Simulation summary

compound & case & functional & remark & result \\
\hline
α-cristobalite SiO2(101) with 4.9 Si-H per nm² & reaction Si-H* + HfCp(NMe2)3 → Si-NMe2* + HfH(C5H5)(NMe2)2 (HfCp(NMe2)3 = (cyclopentadienyl)tris(dimethylamido)hafnium), 1.63 nm² cell & r²SCAN+rVV10 & this method missed its lab check on barriers & activation barrier (from the adsorbed state) 0.71 eV; transition-state energy (relative to the separated reactants) 0.07 eV \\
model native oxide of W: a-WO3, 4.1 OH nm⁻² & reaction C5H13O3Si* + H2 → C5H14O3Si + H* at a full inhibitor layer of trimethoxy(propyl)silane (bound by Si(nPr)(OMe)3 + H* → SiC5H13O2* + CH4O; 2.0 per nm²), 1.46 nm² periodic slab model & r²SCAN+rVV10 & this method missed its lab check on layers' densities and losses; one patch of a glass that a learned potential made; the adsorbed and transition states count from slightly different forms of the surface; the reference surface relaxed to a lower form & activation barrier (from the adsorbed state) 2.09 eV \\
bare Ru(0001) & reaction Cu(hfac)2 → Cu(hfac)* + hfac* (Cu(hfac)2 = bis(hexafluoroacetylacetonato)copper), 1.57 nm² cell & optB88-vdW//r²SCAN+rVV10 & r2SCAN+rVV10 missed its lab check on barriers; a higher saddle may lie on the way; an unconfirmed saddle; crowded by its periodic images; the adsorbed molecule has a nearly broken bond & activation barrier (from the adsorbed state) 0.80 eV \\
clean TiN(100) surface & reaction Mo(cht)(CO)3 → Mo(cht)(CO)2* + CO* (Mo(cht)(CO)3 = tricarbonyl(cycloheptatriene)molybdenum) at a full inhibitor layer of acetylacetone (enol) (bound by Hacac → C5H7O2* + ½ H2; 3.4 per nm²), 1.78 nm² periodic slab model & rev-vdW-DF2//r²SCAN+rVV10 & not checked against measurements; from a constrained structure, not a true saddle; its electronic state is in doubt & activation barrier (from the adsorbed state) 4.59 eV \\
bare TiC(100) & reaction C4H9S* → C4H9* + S* at a full inhibitor layer of butanethiol (bound by BuSH → C4H9S* + H*; 2.5 per nm²), 1.21 nm² cell & rev-vdW-DF2//r²SCAN+rVV10 & r2SCAN+rVV10 missed its lab check on layers' densities and losses & activation barrier 0.70 eV \\
θ-TaN(0001) surface with NH at full coverage in place of the next N layer & reaction Mo(CO)6 → Mo(CO)5* + CO, 0.89 nm² periodic slab model & r²SCAN+rVV10 & this method missed its lab check on barriers; a structure isn't fully relaxed & activation barrier (from the adsorbed state) 1.38 eV; transition-state energy (relative to the separated reactants) 0.91 eV \\
Si(100)-(2×1):Cl with one Cl per dimer atom & reaction Cl* + Hf(MeCp)2Me(OMe) → Me* + Hf(MeCp)2Cl(OMe) (Hf(MeCp)2Me(OMe) = methoxo(methyl)bis(methylcyclopentadienyl)hafnium), 1.18 nm² periodic slab model & r²SCAN+rVV10 & this method missed its lab check on barriers; a lower path may exist; the saddle covers only part of the step & activation barrier (from the adsorbed state) 0.69 eV; transition-state energy (relative to the separated reactants) 0.06 eV \\
a-Al2O3 with an OH site density of 7.2 sites/nm² & reaction O-H* + RuO4 → O-RuO3(OH)*, 1.11 nm² periodic slab model & r²SCAN+rVV10 & this method missed its lab check on barriers; includes a surface proton's move; one patch of a glass that a learned potential made; the slab has a lower form & activation barrier (from the adsorbed state) 1.61 eV \\
(0001) surface of β-Si3N4 bearing 6.0 Si-H bonds and 6.0 NH groups per square nanometer & reaction N-H* + Ru(dmbd)(CO)3 → N-Ru(CO)3(dmbd·H)* (Ru(dmbd)(CO)3 = tricarbonyl(2,3-dimethylbutadiene)ruthenium), 1.50 nm² periodic slab model & optB88-vdW//r²SCAN+rVV10 & r2SCAN+rVV10 missed its lab check on barriers; a lower path may exist & activation barrier (from the adsorbed state) 3.17 eV; transition-state energy (relative to the separated reactants) 2.40 eV \\
model Ru native oxide: disordered RuO2 overlayer on Ru(0001), 3.8 OH per nm² & reaction C2H3O2* → C2H3O* + O* at a full inhibitor layer of acetic acid (bound by AcOH + OH* → C2H3O2* + H2O; 3.8 per nm²), 1.57 nm² periodic slab model & r²SCAN+rVV10 & this method missed its lab check on layers' densities and losses; a lower path may exist; one patch of a glass that a learned potential made & activation barrier 2.12 eV \\
a-HfO2 with an OH site density of 6.7 sites/nm² & reaction C2H3O2* + H2O → AcOH + OH* at a full inhibitor layer of acetic acid (bound by AcOH + OH* → C2H3O2* + H2O; 6.7 per nm²), 1.19 nm² periodic slab model & HSE06-D3(BJ)//r²SCAN+rVV10 & r2SCAN+rVV10 missed its lab check on layers' densities and losses; a lower path may exist; an unconfirmed saddle; one patch of a glass that a learned potential made; the top comes before the co-reactant splits & activation barrier (from the adsorbed state) 1.20 eV; transition-state energy (relative to the separated reactants) 0.61 eV \\
bare Co(0001) & reaction Ru(EtCp)(dmpd) → C14H19Ru* + H* (by C-H scission; Ru(EtCp)(dmpd) = (2,4-dimethylpentadienyl)(ethylcyclopentadienyl)ruthenium), 0.84 nm² cell & optB88-vdW//r²SCAN+rVV10 & r2SCAN+rVV10 missed its lab check on barriers; a lower, reacted state exists; crowded by its periodic images; the saddle may be that of another motion & activation barrier (from the adsorbed state) 0.56 eV \\
bare Pt(111) surface & reaction Ru(dmpd)2 → C14H21Ru* + H* (by C-H scission; Ru(dmpd)2 = bis(2,4-dimethylpentadienyl)ruthenium), 1.07 nm² periodic slab model & r²SCAN+rVV10 & this method missed its lab check on barriers; a higher saddle may lie on the way; its electronic state is in doubt; the adsorbed molecule has a nearly broken bond & activation barrier (from the adsorbed state) 1.24 eV \\
bare Cu(111) & reaction Mn(EtCp)2 → Mn(EtCp)* + EtCp* (Mn(EtCp)2 = bis(ethylcyclopentadienyl)manganese), 0.88 nm² cell & optB88-vdW//r²SCAN+rVV10 & r2SCAN+rVV10 missed its lab check on barriers; crowded by its periodic images; includes a change of spin, on which the methods differ by about 1 eV & activation barrier (from the adsorbed state) 1.02 eV \\
uncovered WC(0001) terminated by W & reaction C4H12NSi* → CH3* + C3H9NSi* at a full inhibitor layer of (dimethylamino)trimethylsilane (bound by SiMe3(NMe2) → SiC4H12N* + CH3*; 1.1 per nm²), 0.88 nm² periodic slab model & RPBE//r²SCAN+rVV10 & r2SCAN+rVV10 missed its lab check on layers' densities and losses & activation barrier 0.92 eV \\
a-InGaZnO4 with an OH site density of 6.9 sites/nm² & reaction O-H* + RuO4 → O-RuO3(OH)*, 1.16 nm² periodic slab model & r²SCAN+rVV10 & this method missed its lab check on barriers; one patch of a glass that a learned potential made; the slab has a lower form & activation barrier (from the adsorbed state) 1.24 eV; transition-state energy (relative to the separated reactants) 0.33 eV \\
hydroxylated monoclinic ZrO2(-111), with 4.5 bridging OH per nm², carrying the product of O-H* + RuCpEt(CO)2 → O-RuEt(CO)2* + CpH & reaction RuEt(CO)2* + H2 → RuH(CO)2* + C2H6, 1.33 nm² periodic slab model & rev-vdW-DF2//r²SCAN+rVV10 & not checked against measurements; a higher saddle may lie on the way; the reference surface relaxed to a lower form & activation barrier (from the adsorbed state) 0.69 eV; transition-state energy (relative to the separated reactants) 0.61 eV \\
molybdenum (110) surface with an ordered (2×1) oxygen adlayer in three-fold hollows at half-monolayer coverage & reaction Ru(tmm)(CO)3 → RuC6H6O2* + CO* (Ru(tmm)(CO)3 = tricarbonyl(trimethylenemethane)ruthenium), 1.12 nm² periodic slab model & RPBE//r²SCAN+rVV10 & r2SCAN+rVV10 missed its lab check on barriers; a lower, reacted state exists & activation barrier (from the adsorbed state) 0.22 eV \\
clean NiAl(110) surface & reaction Hf(MeCp)2Me(OMe) → C14H19HfO* + H* (by C-H scission; Hf(MeCp)2Me(OMe) = methoxo(methyl)bis(methylcyclopentadienyl)hafnium), 0.92 nm² periodic slab model & r²SCAN+rVV10 & this method missed its lab check on barriers & activation barrier (from the adsorbed state) 0.95 eV; transition-state energy (relative to the separated reactants) -0.22 eV \\
Si0.5Ge0.5(100) with Si–Ge dimers each carrying OH on the Si and H on the Ge, the OH alternating sides along the row & reaction MoF6 → MoF6* (in which the surface's Si-Ge bond parts), 1.22 nm² periodic slab model & optB88-vdW//r²SCAN+rVV10 & r2SCAN+rVV10 missed its lab check on barriers; a spin crossing wasn't calculated; an electron probably moves on adsorption; its electronic state is in doubt; one random arrangement of the alloy; the path was followed in a higher electronic state & activation barrier (from the adsorbed state) 0.72 eV \\
wz-CoO(0001) with 5.7 bridging OH nm⁻², as a model of the native oxide on cobalt & reaction C4H9S* + H2O → BuSH + OH* at a full inhibitor layer of butanethiol (bound by BuSH + OH* → C4H9S* + H2O; 5.7 per nm²), 1.40 nm² periodic slab model & optB88-vdW//r²SCAN+rVV10 & r2SCAN+rVV10 missed its lab check on layers' densities and losses; includes a rearrangement of the surface; this method nearly closes the oxide's gap & activation barrier (from the adsorbed state) 0.28 eV \\